Calculations on a Ga atom (bonded to 4 O; 3.79 Å from the defect) at an O vacancy holding one H (charge +1; as H on metal; the missing O was bonded to 3 Ga; nearest metals Ga at 1.6 Å, Ga at 2.7 Å, Ga at 3.2 Å, Ga at 3.4 Å and Zn at 3.4 Å) in amorphous Ga-Zn oxide (Ga:Zn = 2:1) with r²SCAN (remark: not checked against measurements; a learned potential made the glass; without the cell's charged background, about 0.2 eV higher per unit of positive charge; with the core hole its sign may differ) yield an initial-state Ga 1s binding-energy shift (relative to its element's mean in the defect-free film) of 0.01 eV and an initial-state Ga 1s binding-energy shift (relative to the same atom without the defect) of 0.10 eV.